Relaxed structures from a DFT study of these cases:
- an N vacancy with added 2 H near the interface of Si3N4 on Si(001)
- an N vacancy near the interface of Si3N4 on Si(001)

They can include metastable forms and reference structures, such as a clean host or a free molecule. Learned potentials proposed many of the starting structures, and made any amorphous part.

A periodic cell (H20N71Si163, charge -1), relaxed in r2SCAN:
254
Lattice="11.5491 0 0 0 11.5491 0 0.5542 0.4135 28.1478" pbc="T T T"
N 6.823 3.547 0.013
N 11.365 5.046 0.079
Si 6.567 8.974 0.054
N 6.552 10.664 0.128
H 0.045 6.02 0.237
N 4.001 3.962 0.456
N 4.147 0.273 0.574
Si 9.702 0.48 0.805
Si 9.898 4.557 0.969
Si 9.716 8.488 0.972
Si 2.44 3.488 1.128
Si 5.607 3.814 1.2
Si 2.534 11.554 1.222
Si 2.806 7.738 1.316
Si 5.633 11.436 1.412
Si 5.204 7.845 1.539
Si 9.957 2.378 2.222
Si 2.105 5.676 2.333
Si 9.754 6.39 2.367
Si 5.868 5.814 2.501
Si 9.624 10.215 2.489
Si 5.978 1.934 2.571
Si 2.156 9.655 2.555
Si 2.248 1.828 2.692
Si 5.703 9.688 2.924
Si 8.023 2.159 3.721
Si 0.169 6.047 3.693
Si 0.19 2.142 3.789
Si 7.861 6.041 3.764
Si 0.096 9.877 3.762
Si 3.95 5.765 3.878
Si 7.814 9.84 3.948
Si 4.13 1.927 4.045
Si 3.825 9.727 4.211
Si 0.18 4.099 5.108
Si 7.924 4.069 5.114
Si 0.162 7.911 5.132
Si 0.163 0.212 5.191
Si 7.886 0.259 5.221
Si 7.843 7.872 5.235
Si 4.038 3.918 5.295
Si 3.938 7.688 5.309
Si 3.995 0.113 5.484
Si 9.827 4.034 6.511
Si 9.806 7.831 6.541
Si 9.806 0.155 6.592
Si 2.059 4.005 6.564
Si 6.014 4.008 6.554
Si 2.012 7.815 6.608
Si 5.921 7.813 6.591
Si 2.009 0.177 6.689
Si 6.005 0.161 6.677
Si 9.818 2.122 7.911
Si 9.817 5.919 7.93
Si 9.809 9.735 7.935
Si 2.041 2.124 7.99
Si 5.978 2.119 7.972
Si 2.054 5.9 7.962
Si 5.967 5.903 7.954
Si 2.061 9.732 7.966
Si 5.969 9.726 7.966
Si 4.017 2.112 9.294
Si 7.915 2.109 9.305
Si 4.013 5.911 9.286
Si 7.892 5.904 9.302
Si 11.711 5.887 9.341
Si 4.012 9.726 9.293
Si 7.893 9.691 9.32
Si 11.713 9.7 9.346
Si 11.689 2.106 9.354
Si 4.018 11.679 10.582
Si 7.912 11.68 10.576
Si 11.718 11.671 10.627
Si 4.014 4.022 10.685
Si 7.891 4.019 10.706
Si 4.024 7.799 10.694
Si 7.891 7.77 10.727
Si 11.729 7.772 10.746
Si 11.719 4.012 10.751
Si 5.97 11.674 11.877
Si 5.936 4.018 12.046
Si 9.8 11.617 11.968
Si 2.11 11.694 11.953
Si 2.125 4.016 12.097
Si 9.796 4.012 12.098
Si 9.804 7.726 12.117
Si 2.127 7.771 12.113
Si 5.941 7.764 12.082
Si 5.906 2.01 13.252
Si 9.793 1.998 13.277
Si 2.107 9.791 13.323
Si 6.035 9.79 13.267
Si 2.124 2.035 13.357
Si 9.806 9.703 13.361
Si 2.153 5.869 13.594
Si 5.928 5.862 13.554
Si 9.813 5.853 13.605
Si 7.828 1.904 14.524
Si 4.105 9.915 14.544
Si 11.705 1.994 14.62
Si 4.063 2.043 14.715
Si 7.893 9.652 14.723
Si 11.736 9.73 14.691
Si 7.835 5.771 14.956
Si 11.783 5.839 14.991
Si 4.063 5.87 15.075
Si 7.844 3.628 16.042
Si 4.213 8.152 15.993
Si 7.894 11.63 15.975
Si 11.63 11.669 16.014
Si 4.06 11.697 16.105
Si 11.651 3.734 16.177
Si 7.873 7.787 16.226
Si 0.33 7.919 16.191
Si 4.082 3.693 16.405
Si 9.688 3.022 17.345
H 9.724 9.732 17.262
Si 2.013 11.689 17.337
Si 9.722 0.548 17.377
Si 9.851 8.249 17.41
Si 2.39 8.636 17.351
Si 6.056 11.6 17.424
Si 1.986 3.119 17.468
Si 5.988 8.412 17.541
Si 6.137 3.133 17.642
N 6.111 10.035 18.245
N 2.009 10.184 18.249
N 1.839 1.585 18.377
N 6.225 1.47 18.487
H 1.889 4.167 18.526
H 10.899 5.406 18.6
N 3.034 7.545 18.55
H 0.649 7.913 18.611
N 9.404 3.719 18.829
N 5.751 7.235 18.821
H 6.517 6.581 18.929
N 6.459 4.254 18.955
H 6.853 10.057 18.96
Si 4.231 6.713 19.414
N 3.88 4.999 19.483
Si 1.69 7.481 19.569
Si 8.039 4.006 19.652
Si 9.953 11.17 19.655
H 10.289 1.876 19.819
Si 10.309 8.177 19.753
N 11.083 9.817 19.799
Si 1.22 10.154 19.836
Si 1.001 1.536 19.948
Si 11.254 5.95 19.925
N 10.896 1.075 20.029
N 1.401 5.928 20.05
Si 5.237 4.218 20.207
Si 6.327 1.633 20.25
Si 2.317 4.52 20.267
N 1.042 3.185 20.543
N 8.628 10.676 20.544
N 1.845 8.798 20.639
N 4.95 2.623 20.702
N 7.617 2.642 20.742
H 4.08 10.478 20.835
N 1.659 11.588 20.775
H 6.21 8.679 21.029
N 8.248 5.096 21.064
N 9.152 7.887 21.057
N 3.976 7.162 21.152
N 10.816 5.287 21.445
N 5.827 0.509 21.539
H 6.468 5.645 21.628
Si 8.373 9.415 21.608
N 5.62 5.092 21.652
Si 3.134 8.537 21.683
Si 11.297 3.619 21.791
Si 9.351 6.245 21.76
N 6.623 9.203 21.797
N 3.93 10.22 21.821
N 2.978 4.475 21.872
Si 8.289 3.625 21.954
Si 4.827 1.795 22.202
N 9.838 2.862 22.235
Si 4.154 5.744 22.211
Si 5.75 10.547 22.345
Si 2.567 11.519 22.262
H 11.529 8.85 22.436
N 3.132 1.573 22.453
Si 2.439 3.144 22.826
H 11.004 11.623 22.795
N 0.755 3.114 23.118
N 11.31 8.088 23.066
N 2.499 8.248 23.165
N 8.937 9.59 23.312
N 9.201 6.52 23.485
N 8.054 3.845 23.673
N 8.232 1.001 23.838
N 5.425 2.08 23.829
Si 9.178 2.453 23.784
Si 9.803 8.154 23.848
N 2.093 10.884 23.847
N 10.882 11.58 23.806
N 4.168 6.011 23.926
Si 1.149 7.544 23.857
N 1.376 5.897 24.006
N 6.054 10.864 24.036
H 0.542 5.35 24.142
Si 9.215 11.125 24.179
Si 6.604 0.952 24.446
N 3.019 3.565 24.376
H 4.407 7.945 24.378
Si 8.371 5.35 24.494
Si 2.672 9.321 24.467
Si 2.776 5.25 24.738
Si 11.975 2.821 24.759
N 4.322 8.88 24.768
Si 0.768 11.602 24.782
N 7.001 6.292 24.91
N 10.284 2.559 25.011
Si 5.443 5.679 25.017
Si 4.42 2.839 25.061
Si 5.597 9.812 25.34
N 1.409 8.458 25.354
N 1.261 1.554 25.505
N 10.107 8.431 25.582
N 5.182 4.18 25.788
N 11.938 4.156 25.836
N 8.801 10.885 25.87
N 9.095 4.902 26.019
N 11.881 10.751 26.148
N 6.577 1.064 26.196
Si 10.309 3.756 26.203
N 3.898 1.766 26.306
N 6.985 8.863 26.294
Si 11.654 9.066 26.271
Si 8.823 9.266 26.358
N 2.774 5.396 26.48
Si 6.749 7.089 26.451
N 4.761 10.636 26.547
N 5.16 6.562 26.584
Si 2.273 1.762 26.917
Si 7.997 0.429 27.039
Si 5.03 0.698 27.001
Si 1.377 4.616 27.124
Si 4.398 5.107 27.069
H 4.089 10.079 27.058
H 10.303 3.273 27.585
Si 8.56 5.091 27.677
N 7.777 6.599 27.694
Si 11.986 11.109 27.827
N 9.021 1.368 27.92
N 2.021 3.223 27.913
H 2.984 8.332 28.032
N 11.605 9.282 28.036
N 2.021 11.925 27.979
H 7.721 2.995 28.109
H 8.381 7.327 28.065
N 8.843 9.026 28.07

A periodic cell (H20N71Si163, charge +1), relaxed in r2SCAN:
254
Lattice="11.5491 0 0 0 11.5491 0 0.5542 0.4135 28.1478" pbc="T T T"
N 6.839 3.523 0.011
Si 6.542 8.947 0.047
N 11.375 5.006 0.072
N 6.533 10.636 0.108
H 0.087 5.968 0.25
N 4.019 3.929 0.465
N 4.143 0.211 0.559
Si 9.701 0.449 0.796
Si 9.906 4.54 0.977
Si 9.702 8.457 0.97
Si 2.462 3.449 1.144
Si 5.628 3.794 1.209
Si 2.535 11.512 1.229
Si 2.805 7.72 1.331
Si 5.631 11.413 1.406
Si 5.2 7.827 1.55
Si 9.96 2.358 2.219
Si 2.119 5.659 2.347
Si 9.761 6.378 2.372
Si 5.881 5.802 2.508
Si 9.627 10.197 2.483
Si 5.985 1.915 2.574
Si 2.16 9.635 2.579
Si 2.261 1.795 2.705
Si 5.716 9.678 2.927
Si 8.03 2.157 3.727
Si 0.179 6.053 3.701
Si 0.198 2.144 3.79
Si 7.87 6.046 3.775
Si 0.098 9.882 3.769
Si 3.965 5.769 3.892
Si 7.823 9.847 3.957
Si 4.143 1.927 4.056
Si 3.842 9.734 4.222
Si 0.188 4.107 5.112
Si 7.934 4.076 5.121
Si 0.172 7.924 5.143
Si 0.17 0.221 5.198
Si 7.898 0.268 5.232
Si 7.858 7.885 5.246
Si 4.054 3.925 5.307
Si 3.959 7.701 5.325
Si 4.014 0.12 5.499
Si 9.838 4.058 6.52
Si 9.818 0.18 6.607
Si 2.07 4.031 6.567
Si 6.029 4.032 6.569
Si 2.029 7.847 6.617
Si 5.942 7.842 6.614
Si 9.818 7.859 6.557
Si 2.021 0.202 6.693
Si 6.022 0.187 6.697
Si 9.831 2.152 7.923
Si 9.831 5.948 7.941
Si 5.996 2.15 7.992
Si 2.053 2.155 7.992
Si 2.07 5.933 7.964
Si 5.987 5.932 7.972
Si 2.082 9.768 7.981
Si 5.994 9.761 7.997
Si 9.825 9.768 7.956
Si 4.024 2.16 9.303
Si 7.935 2.155 9.326
Si 7.914 5.949 9.325
Si 11.731 5.934 9.345
Si 4.025 5.96 9.294
Si 4.032 9.778 9.317
Si 11.705 2.154 9.36
Si 0.185 9.747 9.361
Si 7.92 9.746 9.36
Si 4.036 0.193 10.605
Si 7.943 0.196 10.622
Si 11.74 0.178 10.637
Si 4.021 4.075 10.691
Si 7.921 4.068 10.731
Si 4.037 7.849 10.71
Si 11.742 4.067 10.755
Si 7.915 7.819 10.755
Si 11.752 7.819 10.756
Si 5.987 0.213 11.908
Si 2.123 0.212 11.973
Si 5.947 4.086 12.042
Si 9.848 11.703 12.01
Si 2.137 4.088 12.113
Si 9.838 4.081 12.121
Si 2.14 7.834 12.135
Si 5.953 7.832 12.097
Si 9.839 7.788 12.138
Si 5.943 2.112 13.287
Si 9.894 2.093 13.336
Si 2.104 9.86 13.341
Si 6.02 9.87 13.275
Si 2.159 2.113 13.372
Si 9.831 9.774 13.373
Si 2.163 5.936 13.624
Si 5.933 5.918 13.552
Si 9.857 5.92 13.635
Si 7.9 2.024 14.523
Si 4.091 9.998 14.565
Si 4.08 2.112 14.738
Si 11.81 2.103 14.727
Si 7.894 9.743 14.692
Si 11.743 9.822 14.73
Si 7.849 5.86 14.932
Si 4.079 5.925 15.091
Si 11.814 5.926 15.062
Si 7.898 11.732 15.926
Si 4.163 8.21 15.985
Si 4.057 0.241 16.129
Si 7.923 3.748 16.059
Si 11.696 11.75 16.078
Si 7.795 7.873 16.174
Si 11.856 8.021 16.249
Si 11.863 3.849 16.329
Si 4.098 3.734 16.453
H 9.622 9.842 17.144
Si 9.715 0.7 17.311
Si 9.816 3.162 17.303
Si 9.757 8.355 17.327
Si 2.384 8.69 17.382
Si 6.076 11.703 17.375
Si 2.062 11.76 17.441
Si 5.936 8.549 17.491
Si 6.227 3.188 17.613
Si 2.105 3.294 17.933
N 6.128 10.153 18.185
N 2.153 10.219 18.309
H 4.104 4.844 18.429
N 6.308 1.545 18.454
N 1.785 1.613 18.539
N 2.798 7.395 18.501
H 11.791 5.215 18.696
H 11.59 7.279 18.757
N 5.651 7.471 18.835
N 9.63 3.961 18.895
N 6.603 4.321 18.932
H 6.869 10.129 18.897
H 6.456 6.93 19.133
N 4.098 5.133 19.412
Si 1.342 7.282 19.428
Si 4.175 6.908 19.458
N 11.131 9.953 19.495
Si 9.969 11.247 19.46
Si 9.806 8.789 19.637
Si 8.125 4.066 19.692
Si 11.065 4.471 19.724
Si 1.25 10.124 19.824
Si 0.864 1.458 20.036
N 10.747 1.027 20.201
Si 6.396 1.662 20.215
Si 5.424 4.263 20.231
Si 2.407 4.595 20.174
N 8.77 10.177 20.178
H 10.113 1.817 20.258
N 0.604 3.209 20.48
N 1.575 8.626 20.515
N 1.692 6.132 20.592
N 7.759 2.635 20.657
N 5.064 2.681 20.677
N 1.579 11.538 20.825
H 6.164 8.762 20.927
H 3.985 10.221 20.872
N 9.232 7.811 20.979
N 8.309 5.079 21.085
N 4.053 7.097 21.197
N 10.838 5.165 21.302
N 5.971 0.551 21.498
Si 2.446 7.57 21.502
Si 8.334 9.268 21.618
N 5.742 5.101 21.68
H 6.491 5.78 21.657
Si 9.482 6.212 21.703
N 6.609 9.23 21.715
N 3.103 4.332 21.774
N 3.975 10.379 21.881
Si 8.291 3.61 21.996
Si 11.261 3.589 21.988
Si 4.875 1.779 22.156
Si 4.232 5.659 22.227
Si 2.644 11.452 22.235
N 9.81 2.827 22.324
Si 5.679 10.565 22.291
N 3.162 1.558 22.359
H 11.558 8.776 22.533
Si 2.514 3.086 22.833
H 11.023 11.539 22.791
N 11.257 7.957 23.049
N 0.816 3.026 23.134
N 2.346 8.011 23.077
N 8.938 9.551 23.247
N 9.215 6.447 23.428
N 8.002 3.798 23.697
N 8.222 0.945 23.827
N 5.432 2.034 23.804
Si 9.775 8.093 23.849
N 2.08 10.799 23.789
N 10.885 11.511 23.8
Si 9.125 2.405 23.853
N 4.179 5.926 23.917
Si 1.047 7.403 23.944
N 6.04 10.819 23.992
N 1.315 5.757 24.074
H 4.439 7.904 24.191
Si 9.22 11.084 24.182
Si 2.646 9.2 24.271
Si 6.586 0.879 24.433
N 3.057 3.517 24.371
H 0.57 5.243 24.541
Si 8.365 5.316 24.489
N 4.288 8.806 24.634
Si 11.988 2.728 24.788
Si 2.789 5.191 24.754
Si 0.793 11.517 24.764
N 7.008 6.274 24.89
N 10.285 2.5 25.026
Si 5.459 5.63 25.026
Si 4.451 2.784 25.068
N 1.385 8.412 25.312
Si 5.535 9.753 25.268
N 1.296 1.47 25.49
N 10.078 8.394 25.56
N 5.208 4.129 25.793
N 11.948 4.058 25.87
N 8.795 10.836 25.852
N 9.111 4.867 26.001
N 11.881 10.701 26.14
N 6.566 1.001 26.173
Si 10.304 3.699 26.223
N 3.912 1.709 26.297
N 6.965 8.828 26.268
Si 11.651 9.026 26.263
Si 6.745 7.066 26.444
Si 8.798 9.223 26.358
N 2.785 5.333 26.484
N 4.723 10.561 26.498
N 5.162 6.516 26.569
Si 2.293 1.699 26.923
Si 5.026 0.613 26.988
H 4.02 10.02 26.986
Si 7.989 11.936 27.028
Si 4.415 5.058 27.076
Si 1.396 4.55 27.151
H 10.265 3.231 27.604
Si 8.573 5.067 27.674
N 7.783 6.57 27.673
Si 11.984 11.066 27.822
N 9.024 1.324 27.895
N 2.047 3.163 27.924
H 2.979 8.321 28.048
N 11.588 9.236 28.024
N 2.024 11.871 27.982
H 7.732 2.968 28.112
H 8.364 7.302 28.071
N 8.823 8.998 28.065

A periodic cell (H20N71Si163, charge +1), relaxed in r2SCAN:
254
Lattice="11.5491 0 0 0 11.5491 0 0.5542 0.4135 28.1478" pbc="T T T"
N 6.842 3.524 0.006
N 11.379 5.032 0.065
Si 6.577 8.951 0.068
N 6.562 10.641 0.12
H 0.085 5.994 0.252
N 4.026 3.947 0.442
N 4.166 0.24 0.566
Si 9.718 0.462 0.809
Si 9.914 4.547 0.966
Si 9.728 8.463 0.982
Si 2.467 3.477 1.131
Si 5.628 3.797 1.198
Si 2.556 11.533 1.233
Si 2.817 7.726 1.319
Si 5.65 11.419 1.413
Si 5.213 7.825 1.546
Si 9.973 2.367 2.221
Si 2.125 5.664 2.336
Si 9.771 6.375 2.371
Si 5.887 5.796 2.504
Si 9.638 10.2 2.489
Si 5.994 1.92 2.571
Si 2.172 9.64 2.566
Si 2.272 1.815 2.693
Si 5.721 9.674 2.925
Si 8.039 2.151 3.721
Si 0.187 6.039 3.696
Si 0.209 2.136 3.787
Si 7.876 6.032 3.768
Si 0.111 9.871 3.765
Si 3.968 5.755 3.882
Si 7.83 9.833 3.952
Si 4.149 1.918 4.05
Si 3.844 9.718 4.217
Si 0.195 4.091 5.109
Si 7.937 4.061 5.117
Si 0.179 7.907 5.135
Si 0.178 0.207 5.191
Si 7.9 0.254 5.222
Si 7.859 7.867 5.238
Si 4.054 3.91 5.299
Si 3.956 7.681 5.314
Si 4.012 0.105 5.488
Si 9.84 4.031 6.512
Si 9.822 7.829 6.542
Si 9.82 0.153 6.592
Si 2.073 4.005 6.567
Si 6.028 4.005 6.559
Si 2.03 7.817 6.613
Si 5.938 7.811 6.598
Si 2.024 0.176 6.69
Si 6.021 0.16 6.682
Si 9.828 2.12 7.91
Si 9.829 5.918 7.928
Si 9.824 9.735 7.935
Si 2.052 2.124 7.991
Si 5.989 2.118 7.978
Si 2.068 5.902 7.964
Si 5.981 5.902 7.958
Si 2.08 9.737 7.974
Si 5.985 9.727 7.973
Si 4.024 2.118 9.298
Si 7.927 2.109 9.308
Si 4.025 5.92 9.29
Si 7.908 5.905 9.302
Si 11.722 5.892 9.338
Si 4.033 9.738 9.306
Si 7.911 9.693 9.325
Si 11.726 9.705 9.346
Si 11.697 2.11 9.352
Si 4.035 11.694 10.598
Si 7.926 11.683 10.583
Si 11.726 11.678 10.626
Si 4.021 4.03 10.686
Si 7.907 4.022 10.706
Si 11.727 4.018 10.745
Si 4.036 7.809 10.702
Si 7.901 7.771 10.727
Si 11.736 7.776 10.743
Si 5.992 11.697 11.895
Si 5.95 4.03 12.039
Si 9.814 11.627 11.977
Si 2.113 11.7 11.955
Si 2.127 4.029 12.094
Si 9.811 4.021 12.101
Si 9.812 7.733 12.115
Si 2.13 7.785 12.112
Si 5.955 7.774 12.088
Si 2.154 2.047 13.349
Si 5.957 2.043 13.27
Si 9.83 2.011 13.289
Si 2.082 9.8 13.331
Si 6.019 9.806 13.271
Si 9.792 9.708 13.36
Si 2.158 5.883 13.589
Si 5.935 5.862 13.551
Si 9.821 5.864 13.607
Si 4.08 9.907 14.542
Si 7.885 1.969 14.562
Si 11.749 1.991 14.629
Si 4.096 2.041 14.696
Si 7.877 9.695 14.717
Si 11.703 9.734 14.705
Si 7.842 5.811 14.956
Si 11.789 5.875 14.992
Si 4.064 5.857 15.064
Si 4.145 8.128 15.978
Si 7.881 11.677 15.978
Si 11.641 11.671 16.035
Si 7.931 3.7 16.106
Si 4.053 11.699 16.083
Si 11.77 3.761 16.165
Si 7.782 7.829 16.209
Si 11.824 7.932 16.235
Si 4.128 3.677 16.389
H 9.661 9.824 17.109
Si 9.712 0.682 17.348
Si 2.035 11.615 17.342
Si 9.848 3.166 17.374
Si 9.748 8.344 17.358
Si 2.345 8.573 17.359
Si 6.031 11.621 17.407
Si 2.065 2.993 17.463
Si 5.889 8.435 17.522
Si 6.189 3.159 17.627
N 6.063 10.056 18.231
N 2.096 10.118 18.257
N 1.831 1.488 18.397
N 6.24 1.498 18.466
N 2.795 7.398 18.548
H 2.039 3.957 18.573
N 5.605 7.264 18.798
H 11.757 7.774 18.827
N 9.742 4.044 18.934
N 6.555 4.3 18.942
H 6.36 6.593 18.897
H 6.838 10.041 18.906
H 10.295 6.433 19.259
Si 4.093 6.689 19.38
N 3.868 4.963 19.456
Si 1.393 7.278 19.514
Si 10.003 11.285 19.518
N 1.089 5.607 19.645
N 11.126 9.966 19.593
Si 8.135 4.087 19.66
Si 10.932 5.191 19.721
Si 9.802 8.806 19.671
Si 1.252 10.081 19.8
Si 1.005 1.454 19.972
H 10.29 1.925 20.018
N 10.864 1.093 20.123
Si 6.373 1.663 20.212
Si 5.276 4.265 20.187
Si 2.257 4.432 20.192
N 8.782 10.217 20.243
N 1.006 3.096 20.549
N 7.773 2.619 20.611
N 1.684 8.64 20.607
N 5.062 2.67 20.728
H 4.064 10.442 20.768
N 1.658 11.508 20.772
H 6.244 8.736 20.92
N 9.253 7.832 21.039
N 8.317 5.084 21.078
N 3.864 7.105 21.105
N 5.883 0.491 21.488
N 10.864 5.165 21.456
N 5.618 5.141 21.627
Si 3.031 8.478 21.623
H 6.426 5.748 21.655
N 6.637 9.185 21.748
Si 8.378 9.276 21.666
N 2.91 4.465 21.814
Si 9.476 6.211 21.767
N 3.914 10.173 21.752
Si 11.342 3.529 21.878
Si 8.357 3.584 21.943
Si 4.879 1.777 22.187
Si 4.109 5.724 22.18
Si 2.593 11.482 22.246
N 9.867 2.778 22.253
Si 5.742 10.524 22.315
N 3.176 1.546 22.379
H 11.564 8.78 22.423
Si 2.47 3.106 22.812
H 11.04 11.597 22.808
N 11.325 8.031 23.061
N 2.483 8.227 23.142
N 0.8 3.016 23.15
N 8.967 9.568 23.288
N 9.24 6.489 23.472
N 8.075 3.807 23.645
N 8.249 0.954 23.819
N 5.455 2.038 23.814
Si 9.187 2.408 23.805
N 2.128 10.866 23.834
N 10.912 11.537 23.816
N 4.165 5.984 23.892
Si 1.163 7.502 23.873
Si 9.839 8.118 23.867
N 1.377 5.85 24.016
N 6.062 10.824 23.998
Si 9.249 11.102 24.2
N 3.074 3.537 24.336
H 0.556 5.35 24.335
H 4.421 7.913 24.335
Si 6.62 0.903 24.44
Si 2.69 9.292 24.449
Si 8.38 5.321 24.481
Si 2.795 5.215 24.73
N 4.34 8.849 24.723
Si 11.993 2.769 24.793
Si 0.806 11.571 24.793
N 7.013 6.276 24.868
N 10.297 2.518 25.023
Si 5.452 5.661 24.985
Si 4.455 2.809 25.055
N 1.427 8.434 25.347
Si 5.607 9.775 25.324
N 1.297 1.519 25.52
N 10.123 8.414 25.579
N 11.951 4.121 25.84
N 5.212 4.161 25.761
N 8.82 10.853 25.867
N 9.101 4.869 25.998
N 6.595 1.02 26.179
Si 10.316 3.727 26.21
N 11.914 10.722 26.153
N 3.926 1.746 26.302
N 6.999 8.84 26.27
Si 11.679 9.043 26.284
Si 6.759 7.069 26.424
Si 8.832 9.236 26.369
N 2.795 5.352 26.464
N 5.169 6.542 26.543
N 4.76 10.607 26.515
Si 2.305 1.737 26.936
Si 8.013 0.402 27.043
Si 5.046 0.662 26.997
H 4.107 10.045 27.047
Si 1.397 4.588 27.131
Si 4.425 5.082 27.053
H 10.304 3.248 27.59
Si 8.573 5.07 27.669
N 7.788 6.576 27.661
Si 12.008 11.089 27.838
N 9.043 1.343 27.909
N 2.043 3.2 27.917
H 3 8.323 28.033
N 11.615 9.258 28.04
N 2.046 11.9 27.987
H 7.747 2.972 28.116
H 8.373 7.304 28.059
N 8.851 8.997 28.072
